First-principles data

r²SCAN on r²SCAN+rVV10 geometries gives reacted GaCl3 (split into ClGa (on Ti) and 2 × Cl (on Ti)) on pristine TiN (100) facet (θ = 0.86 nm⁻²) (remark: other products may be lower) a work function with the adsorbate of 4.18 eV.

r²SCAN on r²SCAN+rVV10 geometries predicts that intact adsorbed OH on clean Pt(111) (θ = 0.94 nm⁻²) has a work function with the adsorbate of 5.55 eV.

r²SCAN on r²SCAN+rVV10 geometries gives intact adsorbed SiF2 on H_fcc/Ru(0001) at θ_H = 1 (θ = 0.99 nm⁻²) (remark: a bond of the surface opens) a work function with the adsorbate of 5.35 eV.

r²SCAN on r²SCAN+rVV10 geometries gives intact adsorbed SiH2(NHtBu)2 on clean Cu(111) (θ = 0.67 nm⁻²) a work function with the adsorbate of 3.75 eV.